Formula	Case	Functional	Remark	Result
amorphous In-Zn mixed oxide with a molar In-to-Zn ratio of 1:5	Zn atom (bonded to 4 O at 1.96 to 2.09 Å), quenched, defect-free, sample ID 2	LAK on r2SCAN geometries	such values missed their lab check; a learned potential made the glass	quadrupole coupling C_Q of ⁶⁷Zn 19.7 MHz
amorphous 3:1:2 indium-gallium-zinc oxide	Zn atom (bonded to 4 O at 1.89 to 2.16 Å), quenched, defect-free, sample ID 7	HSE06 on r2SCAN geometries	such values missed their lab check; a learned potential made the glass; the sign means little, as η is near 1	quadrupole coupling C_Q of ⁶⁷Zn -30.7 MHz
amorphous InGaZnO4 (a-InGaZnO4)	Zn atom (bonded to 4 O; 3.42 Å from the defect) at interstitial H (charge +1; as a hydroxyl; nearest metals In at 2.6 Å, In at 2.7 Å, Ga at 3.0 Å, Ga at 3.0 Å and Zn at 3.4 Å)	r²SCAN	such values missed their lab check; a learned potential made the glass	quadrupole coupling C_Q of ⁶⁷Zn 24.6 MHz; field-gradient asymmetry η 0.30
amorphous In-Ga-Zn oxide (In:Ga:Zn = 2:1:2)	Zn atom (bonded to 4 O; 3.19 Å from the defect) at an O vacancy holding one H (charge +1; as H on metal; the missing O was bonded to 1 In and 2 Ga; nearest metals Ga at 2.1 Å, Ga at 2.4 Å, In at 2.7 Å, Zn at 3.2 Å and Zn at 3.2 Å)	LAK on r2SCAN geometries	such values missed their lab check; a learned potential made the glass	quadrupole coupling C_Q of ⁶⁷Zn -15.1 MHz
amorphous 1:3:6 indium-gallium-zinc oxide	Zn atom (bonded to 4 O; 2.52 Å from the defect) at an O vacancy holding one H (charge -1; as H on metal; the missing O was bonded to 1 Ga and 3 Zn; nearest metals Ga at 1.7 Å, Zn at 2.0 Å, Zn at 2.7 Å, Zn at 3.1 Å and Zn at 3.2 Å)	HSE06 on r2SCAN geometries	such values missed their lab check; a learned potential made the glass; it may ionize in a larger cell; metals trap two of the electrons, and in HSE06 such forms are almost never as stable as charge +1	quadrupole coupling C_Q of ⁶⁷Zn 23.0 MHz
amorphous 1:3:2 indium-gallium-zinc oxide	Zn atom (bonded to 5 O at 1.94 to 2.41 Å), quenched, defect-free, sample ID 2	LAK on r2SCAN geometries	such values missed their lab check; a learned potential made the glass	quadrupole coupling C_Q of ⁶⁷Zn 27.2 MHz
amorphous 5:1:3 indium-gallium-zinc oxide	Zn atom (bonded to 4 O; 3.78 Å from the defect) at an O vacancy holding one H (charge +1; as H on metal; the missing O was bonded to 2 In and 2 Zn; nearest metals Zn at 1.7 Å, In at 2.5 Å, In at 2.7 Å, Zn at 2.8 Å and Ga at 3.1 Å)	HSE06 on r2SCAN geometries	such values missed their lab check; a learned potential made the glass; includes a lasting rearrangement of the glass	quadrupole coupling C_Q of ⁶⁷Zn 14.2 MHz
amorphous 1:2:1 indium-gallium-zinc oxide	Zn atom (bonded to 4 O at 1.90 to 2.01 Å), quenched, defect-free, sample ID 1	HSE06 on r2SCAN geometries	such values missed their lab check; a learned potential made the glass	quadrupole coupling C_Q of ⁶⁷Zn 17.4 MHz
amorphous 1:1:2 indium-gallium-zinc oxide	Zn atom (bonded to 4 O; 3.06 Å from the defect) at interstitial H (charge -1; as a hydroxyl; nearest metals Zn at 2.3 Å, Zn at 2.4 Å, In at 2.5 Å, Zn at 2.8 Å and Zn at 3.1 Å)	r²SCAN	such values missed their lab check; a learned potential made the glass; metals trap two of the electrons, and in HSE06 such forms are almost never as stable as charge +1; the sign means little, as η is near 1	quadrupole coupling C_Q of ⁶⁷Zn 27.5 MHz; field-gradient asymmetry η 0.99
amorphous In-Zn mixed oxide with a molar In-to-Zn ratio of 1:3	Zn atom (bonded to 4 O; 2.47 Å from the defect) at interstitial H (charge +1; as a hydroxyl; nearest metals Zn at 2.5 Å, Zn at 2.5 Å, Zn at 2.6 Å, Zn at 2.6 Å and Zn at 2.6 Å)	HSE06 on r2SCAN geometries	such values missed their lab check; a learned potential made the glass; includes a lasting rearrangement of the glass	quadrupole coupling C_Q of ⁶⁷Zn 26.7 MHz
amorphous 2:1:1 indium-gallium-zinc oxide	Zn atom (bonded to 4 O; 3.44 Å from the defect) at an O vacancy holding one H (charge +1; as H on metal; the missing O was bonded to 1 In, 1 Ga and 2 Zn; nearest metals In at 1.9 Å, Zn at 2.0 Å, Zn at 2.1 Å, Ga at 2.2 Å and Ga at 3.6 Å)	HSE06 on r2SCAN geometries	such values missed their lab check; a learned potential made the glass	quadrupole coupling C_Q of ⁶⁷Zn 16.0 MHz
amorphous Ga-Zn mixed oxide with a molar Ga-to-Zn ratio of 1:5	Zn atom (bonded to 4 O; 3.74 Å from the defect) at interstitial H (charge -1; as a hydroxyl; nearest metals Zn at 2.4 Å, Zn at 2.4 Å, Zn at 2.6 Å, Zn at 2.6 Å and Zn at 2.7 Å)	LAK on r2SCAN geometries	such values missed their lab check; a learned potential made the glass; metals trap two of the electrons, and in HSE06 such forms are almost never as stable as charge +1; includes a lasting rearrangement of the glass; the sign means little, as η is near 1	quadrupole coupling C_Q of ⁶⁷Zn -22.7 MHz
amorphous Ga-Zn oxide (Ga:Zn = 1:1)	Zn atom (bonded to 3 O; to 4 O without the defect; 2.94 Å from the defect) at an O vacancy holding two H (charge +2; as one H on metal and a hydroxyl; the missing O was bonded to 2 Ga and 2 Zn; nearest metals Ga at 1.8 Å, Zn at 2.6 Å, Zn at 2.9 Å, Ga at 3.0 Å and Zn at 3.1 Å)	HSE06 on r2SCAN geometries	such values missed their lab check; a learned potential made the glass	quadrupole coupling C_Q of ⁶⁷Zn 47.4 MHz
amorphous In-Zn mixed oxide with a molar In-to-Zn ratio of 1:2	Zn atom (bonded to 4 O at 1.96 to 2.09 Å), quenched, defect-free, sample ID 1	HSE06 on r2SCAN geometries	such values missed their lab check; a learned potential made the glass	quadrupole coupling C_Q of ⁶⁷Zn 16.9 MHz
amorphous 3:2:1 indium-gallium-zinc oxide	Zn atom (bonded to 5 O at 1.89 to 2.42 Å), quenched, defect-free, sample ID 1	r²SCAN	such values missed their lab check; a learned potential made the glass	quadrupole coupling C_Q of ⁶⁷Zn -24.6 MHz; field-gradient asymmetry η 0.71
amorphous In-Zn mixed oxide with a molar In-to-Zn ratio of 1:1	Zn atom (bonded to 4 O; 2.36 Å from the defect) at interstitial H (charge -1; as a hydroxyl; nearest metals Zn at 2.4 Å, Zn at 2.4 Å, Zn at 2.5 Å, In at 2.7 Å and In at 3.0 Å)	HSE06 on r2SCAN geometries	such values missed their lab check; a learned potential made the glass; it may ionize in a larger cell; metals trap two of the electrons, and in HSE06 such forms are almost never as stable as charge +1	quadrupole coupling C_Q of ⁶⁷Zn 40.7 MHz
amorphous In-Ga-Zn oxide (In:Ga:Zn = 1:1:4)	Zn atom (bonded to 5 O; to 4 O without the defect; 3.65 Å from the defect) at an O vacancy holding two H (charge 0; as two H on metals; the missing O was bonded to 2 Ga and 1 Zn; nearest metals Zn at 1.9 Å, Ga at 1.9 Å, Ga at 2.1 Å, Ga at 3.0 Å and Ga at 3.1 Å)	r²SCAN	such values missed their lab check; a learned potential made the glass; includes a lasting rearrangement of the glass; the sign means little, as η is near 1	quadrupole coupling C_Q of ⁶⁷Zn -11.9 MHz; field-gradient asymmetry η 0.99
amorphous 5:1:6 indium-gallium-zinc oxide	Zn atom (bonded to 4 O; 3.58 Å from the defect) at an O vacancy (charge +2; the missing O was bonded to 1 In, 1 Ga and 2 Zn; nearest metals Zn at 2.0 Å, Ga at 2.1 Å, In at 2.3 Å, Zn at 2.8 Å and Zn at 3.0 Å)	r²SCAN	such values missed their lab check; a learned potential made the glass	quadrupole coupling C_Q of ⁶⁷Zn -8.3 MHz; field-gradient asymmetry η 0.89
amorphous In-Ga-Zn oxide (In:Ga:Zn = 2:1:3)	Zn atom (bonded to 4 O; 3.52 Å from the defect) at interstitial H (charge -1; as H on metal; nearest metals Ga at 1.6 Å, Ga at 2.0 Å, Zn at 2.6 Å, Zn at 3.1 Å and In at 3.3 Å)	LAK on r2SCAN geometries	such values missed their lab check; a learned potential made the glass; usually not the lowest form at this charge	quadrupole coupling C_Q of ⁶⁷Zn -23.3 MHz